First-principles data

According to HSE06-D3(BJ)//r2SCAN+rVV10, the reaction [C5H7O2]* + Hf(MeCp)2Me2 → Me* + [C5H7O2]Hf(MeCp)2Me (Hf(MeCp)2Me2 = dimethylbis(methylcyclopentadienyl)hafnium) at a full inhibitor layer of acetylacetone (enol) (bound by Hacac + NH2* → C5H7O2* + NH3; 3.4 per nm²) on a-Si3N4 with 4.3 NH2/nm² and 4.3 NH/nm² (1.16 nm² cell) (remark: not checked against measurements; from a constrained structure, not a true saddle; its edge-sharing tetrahedra may be unusually reactive; one patch of a glass that a learned potential made; the slab has a lower form) has an energy of the transition state with respect to the separated reactants of 3.62 eV and an activation energy from the adsorbed state of 4.42 eV. According to rev-vdW-DF2//r2SCAN+rVV10, the reaction [C4H9S]* + Ru(dmbd)(CO)3 → [C4H9S]Ru(dmbd)(CO)2* + CO (Ru(dmbd)(CO)3 = tricarbonyl(2,3-dimethylbutadiene)ruthenium) at a full inhibitor layer of butanethiol (bound by BuSH → C4H9S* + ½ H2; 5.7 per nm²) on clean Ru(0001) (1.57 nm² cell) (remark: not checked against measurements; from a constrained structure, not a true saddle) has an energy of the transition state with respect to the separated reactants of 6.34 eV and an activation energy from the adsorbed state of 6.73 eV. According to optB88-vdW//r2SCAN+rVV10, the reaction HfCl4 → HfCl3* + Cl* at a full inhibitor layer of butanethiol (bound by BuSH → C4H9S* + H*; 0.7 per nm²) on dehydrated a-SiO2 (1.4 free OH nm⁻², strained and exposed Si) (1.45 nm² cell) (remark: not checked against measurements; from a constrained structure, not a true saddle; one patch of a glass that a learned potential made; the slab has a lower form) has an energy of the transition state with respect to the separated reactants of -0.95 eV, an activation energy from the adsorbed state of 0.10 eV and an E_TS(inhibited) − E_TS(uninhibited), each at its best site of -0.09 eV. At the r2SCAN+rVV10 level, the reaction MoCp2H2 → C10H11Mo* + H* (by C-H scission; MoCp2H2 = bis(cyclopentadienyl)dihydridomolybdenum) on bare Co(0001) (0.84 nm² cell) (remark: this method missed its lab check on barriers; a higher saddle may lie on the way) shows an energy of the transition state with respect to the separated reactants of -1.66 eV. According to HSE06-D3(BJ)//r2SCAN+rVV10, the reaction O-[C3H9Si]* + MoCl5 → O-MoCl4* + [C3H9Si]Cl at a full inhibitor layer of (dimethylamino)trimethylsilane (bound by SiMe3(NMe2) + H* → SiC3H9* + C2H7N; 2.5 per nm²), less one molecule per cell, on amorphous HfO2 with 6.7 OH/nm² (1.19 nm² cell) (remark: not checked against measurements; one patch of a glass that a learned potential made; other bonds change too) has an energy of the transition state with respect to the separated reactants of -0.12 eV, an activation energy from the adsorbed state of 2.49 eV, a reaction energy from the separated reactants to the adsorbed products of -2.48 eV and a net reaction energy with reactants and products at infinite separation of -1.66 eV. At the rev-vdW-DF2//r2SCAN+rVV10 level, the reaction MoOCl4 → MoOCl3* + Cl* on Cu2O(100) with 5.6 bridging OH per nm² (a model of copper's native oxide) (1.43 nm² cell) (remark: r2SCAN+rVV10 missed its lab check on barriers; a spin crossing wasn't calculated) shows an energy of the transition state with respect to the separated reactants of -1.54 eV. At the PBE0-D3(BJ) on r2SCAN+rVV10 geometries level, the reaction Si-CH3 + CH3OH → Si-OCH3 + CH4 of one molecule with one Si-CH3 bond in hydrogenated amorphous silicon carbonitride (a-SiCN:H, 39 at.% H, Si36N22C28H54 cell) (lowest found in a search over such bonds) (remark: barely checked against measurements; the glass is a bond-switching model; probably about 0.2 eV too low, to judge by coupled cluster on molecules) shows an E_TS (vs. free gas + empty glass) of 1.31 eV. At the HSE06-D3(BJ)//r2SCAN+rVV10 level, the reaction Ru(tmm)(CO)3 → Ru(tmm)(CO)2* + CO (Ru(tmm)(CO)3 = tricarbonyl(trimethylenemethane)ruthenium) at a full inhibitor layer of 3-hexyne (bound by hexyne + H* → C6H11*; 3.0 per nm²) on hydroxylated m-ZrO2(-111) with 4.5 bridging OH/nm² (1.33 nm² cell) (remark: not checked against measurements; from a constrained structure, not a true saddle) shows an energy of the transition state with respect to the separated reactants of 3.94 eV, an activation energy from the adsorbed state of 4.37 eV and an E_TS(inhibited) − E_TS(uninhibited), each at its best site of 3.23 eV. According to optB88-vdW//r2SCAN+rVV10, the reaction Hf(NMe2)4 → Hf(NMe2)3* + NMe2* (Hf(NMe2)4 = tetrakis(dimethylamido)hafnium) at a full inhibitor layer of butylphosphonic acid (bound by BuPO3H2 → PC4H10O3* + ½ H2; 5.4 per nm²) on clean Cu(111) (1.48 nm² cell) (remark: not checked against measurements; a surface atom is drawn up, over an unknown barrier; from a constrained structure, not a true saddle; its electronic state is in doubt) has an energy of the transition state with respect to the separated reactants of 2.94 eV and an activation energy from the adsorbed state of 3.69 eV. According to r2SCAN on r2SCAN+rVV10 geometries, the reaction Si-O + HF → Si-F + H-O of one molecule with one Si-O bond in borosilicate glass (BSG) with 4 B atoms per 15 Si atoms (Si30B8O72 cell) (at one 1.63 Å bond picked as typical, with the attacked Si bonded to 4 O, and the leaving O to 2 Si at an angle of 124° to the bond) (remark: barely checked against measurements; the glass is a bond-switching model; probably about 0.2 eV too low, to judge by coupled cluster on molecules; the highest of 2 saddles) has an E_TS (vs. free gas + empty glass) of 1.05 eV and an activation energy relative to the molecule's lowest-energy state next to the bond of 1.38 eV. According to PBE0-D3(BJ) on r2SCAN+rVV10 geometries, the reaction Si-O + HF → Si-F + H-O of one molecule with one Si-O bond in glassy SiO_x at x = 1.5 (Si44O66 structural model) (at one 1.65 Å bond picked for a low transition state, with the attacked Si bonded to 3 O and 1 Si, and the leaving O to 2 Si at an angle of 136° to the bond) (remark: barely checked against measurements; the glass is a bond-switching model; probably about 0.2 eV too low, to judge by coupled cluster on molecules; the highest of 2 saddles) has an E_TS (vs. free gas + empty glass) of 0.49 eV and an activation energy relative to the molecule's lowest-energy state next to the bond of 0.83 eV. At the optB88-vdW//r2SCAN+rVV10 level, the reaction Ru(EtCp)2 → Ru(EtCp)* + EtCp* (Ru(EtCp)2 = bis(ethylcyclopentadienyl)ruthenium) at a full inhibitor layer of trimethoxy(propyl)silane (bound by Si(nPr)(OMe)3 → SiC5H13O2* + CH2O* + ½ H2; 2.0 per nm²) on clean W(110) (1.48 nm² cell) (remark: not checked against measurements; a structure isn't fully relaxed; from a constrained structure, not a true saddle; includes a rearrangement of the surface; the inhibitors move aside, over an unknown barrier) shows an energy of the transition state with respect to the separated reactants of 3.23 eV, an activation energy from the adsorbed state of 4.53 eV and an E_TS(inhibited) − E_TS(uninhibited), each at its best site of 5.99 eV. According to rev-vdW-DF2//r2SCAN+rVV10, the reaction MoCl5 → MoCl4* + Cl* at a full inhibitor layer of benzotriazole (bound by benzotriazole → C6H4N3* + ½ H2; 5.0 per nm²) on bare TiN(100) (1.78 nm² cell) (remark: not checked against measurements; from a constrained structure, not a true saddle) has an energy of the transition state with respect to the separated reactants of 3.89 eV and an E_TS(inhibited) − E_TS(uninhibited), each at its best site of 8.72 eV. At the r2SCAN+rVV10 level, the reaction Si-C + HF → Si-F + H-C of one molecule with one Si-C bond in amorphous SiBCN with 8% H (modelled as Si28B24N54C8H10) (lowest found in a search over such bonds) (remark: barely checked against measurements; the glass is a bond-switching model; this glass's gap and easiest reactions may be those of defects; probably about 0.2 eV too low, to judge by coupled cluster on molecules; the molecule may have easier ways to react; the attacked bond doesn't fully break) shows an E_TS (vs. free gas + empty glass) of -0.59 eV. According to ωB97M-V//r2SCAN+rVV10, the reaction O-H* + PCl3 → O-PCl2* + HCl on amorphous Al2O3 with 7.2 OH/nm² (1.11 nm² cell) (remark: r2SCAN+rVV10 missed its lab check on barriers; a lower path may exist; one patch of a glass that a learned potential made; other bonds change too; the slab has a lower form) has an energy of the transition state with respect to the separated reactants of 0.12 eV. According to rev-vdW-DF2//r2SCAN+rVV10, the reaction ZnEt2 → ZnEt* + Et* (ZnEt2 = diethylzinc) at a full inhibitor layer of (dimethylamino)trimethylsilane (bound by SiMe3(NMe2) → SiC5H14N* + ½ H2; 2.0 per nm²) on clean Mo(110) (1.54 nm² cell) (remark: not checked against measurements; a lower path may exist; from a constrained structure, not a true saddle; the inhibitors move aside, over an unknown barrier; the top may be a constrained point on the way into the layer) has an energy of the transition state with respect to the separated reactants of -0.06 eV and an E_TS(inhibited) − E_TS(uninhibited), each at its best site of 1.60 eV.